{"compound": "MgCd2Sn", "space_group": "P4/mmm, #123", "method": "PET-OMAD-S (machine-learned potential)", "elastic constant C44 [GPa]": 13.73, "Poisson's ratio (Hill average)": 0.385, "longitudinal speed of sound in a polycrystal [km/s]": 3.238, "transverse speed of sound in a polycrystal [km/s]": 1.401, "elastic Debye temperature [K]": 168.4}
{"compound": "BeMn3O6", "space_group": "R3, #146", "method": "DFT (PBEsol)", "elastic constant C44 [GPa]": 67.58, "largest spin moment on one atom [μB]": 3.352, "Poisson's ratio (Hill average)": 0.207, "longitudinal speed of sound in a polycrystal [km/s]": 6.984, "transverse speed of sound in a polycrystal [km/s]": 4.245, "elastic Debye temperature [K]": 671.9}
{"compound": "Ba2CaWO6 (barium calcium tungstate)", "space_group": "I4/m, #87", "method": "DFT (PBEsol)", "elastic constant C44 [GPa]": 29.85, "Poisson's ratio (Hill average)": 0.321, "longitudinal speed of sound in a polycrystal [km/s]": 5.302, "transverse speed of sound in a polycrystal [km/s]": 2.720, "elastic Debye temperature [K]": 371.1}
{"compound": "HfTi2C2N", "space_group": "P3m1, #156", "method": "MACE-MPA-0 (machine-learned potential)", "elastic constant C44 [GPa]": 192.1, "Poisson's ratio (Hill average)": 0.212, "longitudinal speed of sound in a polycrystal [km/s]": 7.987, "transverse speed of sound in a polycrystal [km/s]": 4.830, "elastic Debye temperature [K]": 719.3}
{"compound": "ordered Cd0.8Mg0.2S", "space_group": "R3m, #160", "method": "PET-OMat-S (machine-learned potential)", "elastic constant C44 [GPa]": 15.66, "Poisson's ratio (Hill average)": 0.349, "longitudinal speed of sound in a polycrystal [km/s]": 4.343, "transverse speed of sound in a polycrystal [km/s]": 2.093, "elastic Debye temperature [K]": 237.8}
{"compound": "BaSrPH", "space_group": "P63mc, #186", "method": "PET-OMat-S+D3(BJ) (machine-learned potential)", "elastic constant C44 [GPa]": 19.89, "Poisson's ratio (Hill average)": 0.294, "longitudinal speed of sound in a polycrystal [km/s]": 3.752, "transverse speed of sound in a polycrystal [km/s]": 2.027, "elastic Debye temperature [K]": 221.7}
{"compound": "VNi2Zn", "space_group": "P4/mmm", "method": "PET-OMat-S (machine-learned potential)", "elastic constant C44 [GPa]": 107.9, "Poisson's ratio (Hill average)": 0.305, "longitudinal speed of sound in a polycrystal [km/s]": 5.762, "transverse speed of sound in a polycrystal [km/s]": 3.054, "elastic Debye temperature [K]": 444.4}
{"compound": "Hg4SSeTe2", "space_group": "I-42m, #121", "method": "DFT (PBEsol)", "elastic constant C44 [GPa]": 16.56, "Poisson's ratio (Hill average)": 0.375, "longitudinal speed of sound in a polycrystal [km/s]": 2.870, "transverse speed of sound in a polycrystal [km/s]": 1.284, "elastic Debye temperature [K]": 137.8}
{"compound": "PtAuAg2", "space_group": "R3m", "method": "MACE-MPA-0 (machine-learned potential)", "elastic constant C44 [GPa]": 26.17, "Poisson's ratio (Hill average)": 0.371, "longitudinal speed of sound in a polycrystal [km/s]": 3.465, "transverse speed of sound in a polycrystal [km/s]": 1.567, "elastic Debye temperature [K]": 204.0}
{"compound": "CaMg2NAs", "space_group": "P4/mmm, #123", "method": "DFT (PBEsol)", "elastic constant C44 [GPa]": 57.50, "Poisson's ratio (Hill average)": 0.179, "longitudinal speed of sound in a polycrystal [km/s]": 6.931, "transverse speed of sound in a polycrystal [km/s]": 4.333, "elastic Debye temperature [K]": 553.5}
{"compound": "RuCu2Ag", "space_group": "P3m1, #156", "method": "MACE-MPA-0 (machine-learned potential)", "elastic constant C44 [GPa]": 42.11, "Poisson's ratio (Hill average)": 0.339, "longitudinal speed of sound in a polycrystal [km/s]": 4.623, "transverse speed of sound in a polycrystal [km/s]": 2.280, "elastic Debye temperature [K]": 315.5}
{"compound": "Ge9Si", "space_group": "I-4", "method": "DFT (PBEsol)", "elastic constant C44 [GPa]": 61.12, "Poisson's ratio (Hill average)": 0.212, "Vickers hardness (empirical estimate) [GPa]": 7.545, "longitudinal speed of sound in a polycrystal [km/s]": 5.213, "transverse speed of sound in a polycrystal [km/s]": 3.152, "elastic Debye temperature [K]": 367.4}
{"compound": "CaTiGa", "space_group": "P4/nmm, #129", "method": "PET-MAD-S 1.6 (machine-learned potential)", "elastic constant C44 [GPa]": 33.74, "Poisson's ratio (Hill average)": 0.260, "longitudinal speed of sound in a polycrystal [km/s]": 5.431, "transverse speed of sound in a polycrystal [km/s]": 3.091, "elastic Debye temperature [K]": 359.9}
{"compound": "Ba2Ca3Ge", "space_group": "R-3m, #166", "method": "HSE06 hybrid DFT", "elastic constant C44 [GPa]": 10.73, "Poisson's ratio (Hill average)": 0.336, "longitudinal speed of sound in a polycrystal [km/s]": 2.875, "transverse speed of sound in a polycrystal [km/s]": 1.430, "elastic Debye temperature [K]": 138.2}
{"compound": "Zr2MoAu", "space_group": "Fm-3m, #225", "method": "DFT-LDA", "elastic constant C44 [GPa]": 68.24, "Poisson's ratio (Hill average)": 0.364, "longitudinal speed of sound in a polycrystal [km/s]": 4.709, "transverse speed of sound in a polycrystal [km/s]": 2.177, "elastic Debye temperature [K]": 278.0}
{"compound": "Mg4SnSiO8", "space_group": "P3m1, #156", "method": "PET-OMAD-S+D3(BJ) (machine-learned potential)", "elastic constant C44 [GPa]": 48.85, "Poisson's ratio (Hill average)": 0.303, "longitudinal speed of sound in a polycrystal [km/s]": 6.795, "transverse speed of sound in a polycrystal [km/s]": 3.614, "elastic Debye temperature [K]": 540.3}